DFT results

DFT (PBEsol) run on CuCrSe2 (#160) finished: density of states within about 0.4 eV of the Fermi level = 0.238 states/eV per atom, spin polarisation near the Fermi level = 59.80 %, largest spin moment on one atom = 2.927 μB
DFT (PBE) run on Ag2Al5 (#166), neutral N(i), 28 atoms per supercell finished: density of states within about 0.4 eV of the Fermi level = 0.337 states/eV per atom
optB88-vdW run on TaNbC2 (P-6m2), W substituting for Nb, 1 in 8 finished: density of states within about 0.4 eV of the Fermi level = 0.404 states/eV per atom
MS2 run on Au3Li (#221), Pd(Li), x_Pd = 25% finished: density of states within about 0.4 eV of the Fermi level = 0.288 states/eV per atom
DFT (PBE) run on NiAs-type CrSb (#194) finished: density of states within about 0.4 eV of the Fermi level = 0.565 states/eV per atom, spin polarisation near the Fermi level = 36.86 %, largest spin moment on one atom = 2.856 μB; vs lab value: ordered moment 2.7 μB (B8_1 (NiAs type), for Cr, given as 2S, below Neel point, neutron diffraction)
DFT (PBEsol) run on TaNb3C2N2 (Pm), B substituting for C (next to 4 Nb and 2 Ta), 25% B finished: density of states within about 0.4 eV of the Fermi level = 0.571 states/eV per atom
DFT (PBEsol) run on Ta3Nb2VC3 (#156), Hf(Nb) (site 1 of 2), site fraction 1/8 finished: density of states within about 0.4 eV of the Fermi level = 0.448 states/eV per atom
DFT-LDA run on HfSc3N4 (#221), O(N) (next to 2 Hf and 4 Sc), site fraction 1/16 finished: density of states within about 0.4 eV of the Fermi level = 0.158 states/eV per atom
rev-vdW-DF2 run on CdGe2SiTe5 (#156), Al(Cd), site fraction 1/4 finished: density of states within about 0.4 eV of the Fermi level = 0.478 states/eV per atom
DFT (PBEsol) run on Zr2Nb3CN4 (Cm), neutral Nb-on-Zr antisite (next to 6 N), 30-atom cell finished: density of states within about 0.4 eV of the Fermi level = 0.349 states/eV per atom
DFT (PBE) run on CsCl-type LaZn (Pm-3m), Gd substituting for La, 1 in 16 finished: density of states within about 0.4 eV of the Fermi level = 1.040 states/eV per atom, spin polarisation near the Fermi level = -5.24 %, net spin moment of the cell = 7.388 μB, largest spin moment on one atom = 7.122 μB
PBE+D3(BJ) run on TaWSe4 (#12) (remark: doubtful) finished: density of states within about 0.4 eV of the Fermi level = 0.449 states/eV per atom
r2SCAN meta-GGA run on InGa2AsSb2 (P3m1) finished: density of states within about 0.4 eV of the Fermi level = 0.056 states/eV per atom
r2SCAN meta-GGA run on HfSnTe4 (#74), Cl(Te) (next to 2 Hf and 1 Sn), x_Cl = 6.25% (remark: doubtful: the k-mesh, or the interpolation on it, may be too coarse) finished: density of states within about 0.4 eV of the Fermi level = 0.350 states/eV per atom
DFT (PBE) run on Zr2VN3 (#164) (remark: doubtful) finished: density of states within about 0.4 eV of the Fermi level = 0.531 states/eV per atom
DFT (PBEsol) run on ordered Hf1.5Ti0.5AlC (#156), Nb(Ti), site fraction 1/4 finished: density of states within about 0.4 eV of the Fermi level = 0.337 states/eV per atom
PBE+D3(BJ) run on WVS3Se (#156) finished: density of states within about 0.4 eV of the Fermi level = 0.275 states/eV per atom, spin polarisation near the Fermi level = -15.41 %, largest spin moment on one atom = 0.651 μB
r2SCAN meta-GGA run on ordered Ge0.5SiSn0.5C (#156), neutral Si(Ge) (site 2 of 2), 36 atoms per supercell finished: density of states within about 0.4 eV of the Fermi level = 0.087 states/eV per atom
r2SCAN+SOC run on Hf3Zr2Sn (#25), Sc(Zr) (site 3 of 3), site fraction 1/8 finished: density of states within about 0.4 eV of the Fermi level = 0.829 states/eV per atom
r2SCAN meta-GGA run on Sn2CdSeTe2 (#156), As(Se), site fraction 1/4 (remark: doubtful) finished: density of states within about 0.4 eV of the Fermi level = 0.223 states/eV per atom
DFT (PBE) run on ordered Hf0.6Zr0.4N (#12) finished: density of states within about 0.4 eV of the Fermi level = 0.307 states/eV per atom
DFT (PBE) run on NiAsP (#29), neutral V(Ni), 24 atoms per supercell finished: density of states within about 0.4 eV of the Fermi level = 0.355 states/eV per atom
r2SCAN meta-GGA run on TaVNbWO8 (#44) finished: density of states within about 0.4 eV of the Fermi level = 0.311 states/eV per atom
r2SCAN+SOC run on 1T-PtTe2, neutral H(i), 27 atoms per supercell finished: density of states within about 0.4 eV of the Fermi level = 0.348 states/eV per atom
DFT (PBEsol) run on TiMo3S8 (#187) finished: density of states within about 0.4 eV of the Fermi level = 0.148 states/eV per atom
r2SCAN+SOC run on Al (Fm-3m), Cd substituting for Al, 1 in 27 finished: density of states within about 0.4 eV of the Fermi level = 0.353 states/eV per atom
DFT (PBEsol) run on MoAlB MAB phase (#63), neutral Al(B), 30 atoms per supercell finished: density of states within about 0.4 eV of the Fermi level = 0.221 states/eV per atom
rev-vdW-DF2 run on ordered Hf0.2Ti0.8N (#12) finished: density of states within about 0.4 eV of the Fermi level = 0.406 states/eV per atom
LAK run on anti-CdI2-type Ti2O, substitutional vanadium on the Ti site, x_V = 25% finished: density of states within about 0.4 eV of the Fermi level = 0.568 states/eV per atom
DFT (PBEsol) run on PtPdSi2 (100) (#31), 3.5 Å slab (remark: doubtful) finished: density of states within about 0.4 eV of the Fermi level = 0.556 states/eV per atom
DFT (PBEsol) run on AgCuAs2S2 (#31), neutral Cu(S) (next to 3 Ag and 1 As), 24 atoms per supercell finished: density of states within about 0.4 eV of the Fermi level = 0.168 states/eV per atom
DFT-LDA run on W finished: density of states within about 0.4 eV of the Fermi level = 0.488 states/eV per atom, shear modulus (Hill average) = 162.9 GPa, Young's modulus (Hill average) = 423.4 GPa, elastic constant C11 = 583.6 GPa, elastic constant C12 = 236.7 GPa, elastic constant C44 = 156.2 GPa; vs lab value: shear modulus 160.6 GPa (bcc), Young's modulus 411 GPa (fiber), C11 523 GPa (cubic, single crystal, 298 K, adiabatic), C12 198 GPa (bcc, single crystal, 298 K), C44 160 GPa (bcc)